Simulation summary

| crystal | space group | system | method | remark | result |
|---|---|---|---|---|---|
| Ti3Cu4In | P4/mmm, No. 123 | point defect Vac_Ti⁰ (site 1 of 3), 32-atom supercell, elemental reference states | GGA-PBEsol | - | formation energy 2.09 eV |
| Ga3Al2P3Sb2 | Imm2 | - | SevenNet-0 (machine-learned potential) | - | θD from elastic constants 285.3 K |
| HgP2 | Cm, No. 8 | point defect Sb_P (site 2 of 2), substituted fraction x = 1/24 | DFT-LDA | doubtful: it includes the strain energy of another functional's geometry | substitution energy 0.54 eV |
| Ti2CrMoC4 | P-1 | neutral Ti vacancy, 32-atom cell | GGA-PBEsol | doubtful: the cells may be in different spin or electronic states, so their differences needn't come from the stated change | electronic density of states near the Fermi level (within about 0.4 eV) 0.428 states/eV per atom |
| TaNbC2 | I41/amd, No. 141 | (001) slab, film 4.4 angstroms in thickness | HSE | doubtful: it includes the strain energy of another functional's geometry | specific surface energy 1.82 J/m2 |
| PtCu3 | Pm-3m, No. 221 | point defect Zr_Cu, substituted fraction x = 1/24 | r2SCAN+SOC | doubtful: it includes the strain energy of another functional's geometry | substitution energy -1.60 eV |
| Hf5Ru4Zn | P4/mmm, No. 123 | (101) slab, film 12.6 angstroms in thickness | r²SCAN | doubtful | electronic density of states near the Fermi level (within about 0.2 eV) 0.480 states/eV per atom |
| V5Ru6Si | Cmmm | - | HSE | - | electronic density of states near the Fermi level (within about 0.4 eV) 0.743 states/eV per atom |
| BaIrIn4 | Pmma, No. 51 | point defect Pb_In (next to 2 Ir), substituted fraction x = 1/16 | HSE | - | substitution energy 0.67 eV |
| ZnHfN2 | P3m1, No. 156 | (11-20) slab, film 9.7 angstroms in thickness | r²SCAN | - | VBM depth below vacuum 4.50 eV |
| Ta2MoO6 | P42/mnm | - | SCAN+rVV10 | doubtful: it includes the strain energy of another functional's geometry | formation energy per atom -2.65 eV per atom |
| Nb2Mo2AlC3 | P63/mmc | W substituting for Mo, 6.25% W | GGA-PBEsol | - | electronic density of states near the Fermi level (within about 0.4 eV) 0.459 states/eV per atom |